Computed values

intermetallic PdCd2 (Pnma) by DFT (LDA) => volumetric mass density 10.79 g cm⁻³, total DOS at the Fermi energy 0.24 per eV per atom